[r²SCAN ΔSCF on r²SCAN+rVV10 geometries] pristine Al(111), C atom (in C6H7; bonded to 3 H and C) of reacted Pt(MeCp)Me3 (split into C3H9Pt (on Al) and C6H7 (on Al)), surface coverage 0.91 nm⁻² (remark: not checked against measurements; other products may be lower; the hole is probably overscreened in this small cell; a charge-transfer final state, so the main line may lie higher): core-level C 1s binding-energy shift (relative to C bonded to 3 H and C in gaseous Pt(MeCp)Me3, after adding the adsorbate-free surface's work function) = -1.14 eV, final-state (screening) part of the C 1s shift (relative to C bonded to 3 H and C in gaseous Pt(MeCp)Me3, after adding the adsorbate-free surface's work function) = -1.59 eV
[PBE0-D3(BJ)/SMD//B3LYP-D4] reaction of the HF₂⁻ anion with Ti(OH)₃–OTi(OH)₃ (model compound for TiO₂) that cleaves the Ti–O linkage in water, no additional explicit H2O molecules, 1 mol/L etchant, path in which the incoming group first binds to the metal (remark: this method missed its lab check; includes the metal's uptake of water; the metal may hold too few waters; with so few waters the separated reactants lie too high, so the etchant seems too reactive; forms with a further bridge, which can be much lower, were left out): Gibbs free energy of association of the separated reactants into the reactant complex at 25 °C = -14.5 kJ mol⁻¹, first transition-state free energy with respect to infinitely separated reactants (titanium–fluorine bond formation and hydrogen transfer, 25 °C) = 1.4 kJ mol⁻¹, G(first intermediate) − G(separated reactants) at 25 °C (intermediate with the bond intact and a new non-water group on the metal) = -32.9 kJ mol⁻¹, Gibbs free energy of TS2 (Ti–F bond formation) relative to the separated reactants at 25 °C = -15.6 kJ mol⁻¹, relative free energy of the bond-intact second intermediate bearing a new non-aqua ligand on the metal (25 °C, sum of isolated reactants set to zero) = -58.6 kJ mol⁻¹, ΔG(TS3, Ti–O cleavage) vs. separated reactants at 25 °C = -6.8 kJ mol⁻¹
[ωB97M-V/SMD//B3LYP-D4] hydrolysis of the Si–O bond of Si(OH)F₂-OH in aqueous solution, model with 3 extra explicit waters, reacting associatively in pure water (remark: this method missed its lab check): gas-phase electronic energy term in the Gibbs free energy barrier ΔG‡ at 25 °C = -27.5 kJ mol⁻¹, solvation part of ΔG_act (continuum model, T = 25 °C) = 1.1 kJ mol⁻¹, ZPE contribution to ΔG‡ at 25 °C = 7.2 kJ mol⁻¹, thermal enthalpy term in the activation free energy at 25 °C = -5.5 kJ mol⁻¹, entropy term (-TΔS) of the free energy barrier at 25 °C = 53.9 kJ mol⁻¹
[r²SCAN+rVV10] a shorted capacitor of wurtzite Zn0.67Mg0.33O (0001) between Rh(111) electrodes, 8 cation planes thick, ordered alloy with zigzag chains of the rarer cation, fcc Rh strained to fit the film, abrupt single-domain model, at the interface that the polarization points away from (remark: not checked against measurements): vertical distance between the outermost film cations and the electrode's surface plane = 2.68 angstrom, electrode rumpling (first atomic layer) = 0.21 angstrom, Bader charge per unit area of the electrode half nearer the interface = 2.27 e/nm², avg. Bader charge, outermost film O = -1.27 e, greatest out-of-plane protrusion of the film's O atoms past its interfacial cation layer = 0.65 angstrom
[r²SCAN+rVV10] hydroxylated monoclinic ZrO2(001), with 7.5 bridging OH per nm², reaction O-Zr(NMe2)3* + H2O → O-Zr(NMe2)2(OH)* + HNMe2 (co-reactant's ligand exchange; following O-H* + Zr(NMe2)4 → O-Zr(NMe2)3* + HNMe2; the grafted Zr is bonded to two O and one OH of the surface), 1.07 nm² cell: ZPE correction to the activation energy relative to the adsorbed state = -0.06 eV, zero-point energy correction to the transition-state energy relative to the separated reactants = 0.05 eV, ΔE_ZPE for reactant adsorption before reaction = 0.10 eV, zero-point energy correction to the reaction energy (separated reactants to separated products) = 0.06 eV
[TASK] Ge substituting for Hf near the a-HfO₂/a-SiO₂ interface, distance to interface 2 = 0.1 Å, in a-HfO₂, O coordination number 7 (remark: one site in one model; includes a wider rearrangement of the stack; involves a charge at which the stack's own anions bond to each other; not converged with the cell's size; the same calculation in HSE06 missed its lab check): defect effective U parameter centered on charge state +1 = -1.42 eV
[B3LYP-D4/C-PCM] fifth intermediate in the aqueous cleavage of the Si-N bond of SiF3-NHSiF3 (a cluster model of silicon nitride) by water (helped by H3PO4), 3 further explicit waters, etchant at 1 mol/L, associative path; at this point: adduct: Si-N bond distance (bond to the leaving group) = 2.079 angstrom, Si-O bond length (entering group) = 1.630 angstrom, bond angle between the newly attached and departing groups = 87 degrees
[r²SCAN+rVV10] (001)-oriented polar orthorhombic Hf₀.₅Zr₀.₅O₂ (space group Pca2_1) between short-circuited titanium-terminated TiN(111) electrodes, 8 cation planes thick, ordered alloy, rock-salt TiN strained to fit the film, abrupt single-domain model, polarization counted from cubic fluorite, polarized from bottom to top, with one added H atom between cation planes 2 and 3 from the bottom, one per 79 Å², neutral cell, planes counted from the interface that the polarization points away from (remark: not checked against measurements; the defect may be spread over several sites; the film became distorted at an interface): local density of states at the Fermi energy in cation plane 1 = 0.25 per eV per cation, local density of states at the Fermi energy in cation plane 2 = 0.034 per eV per cation, local density of states at the Fermi energy in cation plane 3 = 0.0047 per eV per cation, local density of states at the Fermi energy in cation plane 4 = 0.0012 per eV per cation, local density of states at the Fermi energy in cation plane 5 = 0.0044 per eV per cation, local density of states at the Fermi energy in cation plane 6 = 0.039 per eV per cation
[rev-vdW-DF2] NH₂/NH-terminated β-Si₃N₄(0001) (6.0 NH₂ nm⁻², 6.0 NH nm⁻²), band of the symmetric N-H stretch of weakly hydrogen-bonded NH2 bonded to Si (2 modes per cell) at the reacting site after the step N-MoF5* + NH3 → N-MoF4(NH2)* + HF (earlier: MoF6 binds at N-H and loses F as HF; one surface proton had also moved), slab model with a cell area of 1.5 nm² (remark: not checked against measurements; the product may have lower forms): IR intensity per cell with the field normal to the surface = 7.2 km/mol
[PBEsol on r²SCAN+rVV10 geometries] free-standing ZrO₂ slab (parent phase: monoclinic P21/c, orientation: (1̄11), cation layers: 6), bare slab, 2 Lu_Zr + 1 V_O per 44 Å² cell, Lu in the middle layers (remark: not checked against measurements): lutetium dissolution energy (bixbyite Lu₂O₃ in, monoclinic ZrO₂ out) = 0.653 eV per Lu, magnitude of the change in the vacuum-level step ΔE_vac due to doping = 0.02 eV
[r²SCAN+rVV10] I-Ge(100) surface (2×1, 1 I on each dimer atom), etch step (*Ge)2(*GeI)GeI + I2(g) → (*Ge)(*GeI)GeI2 + *GeI (I2 breaking the Ge-Ge back bond), lateral cell size: 1.28 nm² (remark: the saddle may be that of another motion): zero-point energy correction to the barrier relative to the adsorbed reactant = 0.00 eV, ZPE correction to the transition-state energy relative to the separated reactants = 0.00 eV
[r²SCAN ΔSCF] GaP, Au atom occupying a Ga lattice site, charge -2, atom: Ga with 4 P at 2.31 to 2.38 Å, 3.8 Å from the defect (remark: such values missed their lab check, which had only other elements; one k-point can split like atoms by about 0.3 eV): EB(Ga 2p) − EB(Ga 2p, perfect crystal) = -0.71 eV, initial-state contribution to the Ga 2p core-level shift relative to the perfect crystal = -0.68 eV, final-state contribution to the Ga 2p core-level shift relative to the perfect crystal = -0.03 eV
[ωB97M-V/SMD//B3LYP-D4] the aqueous reaction S(O)2(OH)(OOH) + [SiH2(OH)(BH3)]⁻ → H2SO4 + [SiH2(OH)(OBH3)]⁻, undissociated molecules at 1 mol/L in pure water, no explicit solvent (remark: checked against only a few measurements): ΔrG(25 °C) = -499.5 kJ mol⁻¹, reaction electronic energy = -509.5 kJ mol⁻¹
[HSE06] ordered In₀.₂₅Al₀.₇₅P (P4̄3m, No. 215), C atom occupying an Al lattice site, chemically ordered alloy (remark: a charge may not be stable; this method missed its lab check on levels): emission FWHM at room temperature for hole capture in charge state 0 = 0.54 eV
[ωB97M-V/SMD//B3LYP-D4] second intermediate in the aqueous cleavage of the Si-N bond of Si(NHSiH₃)(NH₂)₂-NH₂ (a cluster model of silicon nitride) by acid hydrolysis with H₃O⁺, 3 further explicit waters, etchant at 1 mol/L, associative path; at this point: adduct: Wiberg bond order (WBO) of the silicon–nitrogen bond to the leaving group = 0.46, WBI(Si–O, new bond) = 0.37
[r2SCAN] MoN (Pnma, No. 62), F bound to the N vacancy, F with 6 Mo and 2 N neighbors: lowest of the three local vibrational mode energies of F (host atoms fixed) = 31 meV, second-lowest of the three local vibrational mode energies of F (host atoms fixed) = 39 meV, energy of the highest of the three local vibrational modes of F in a frozen host lattice = 42 meV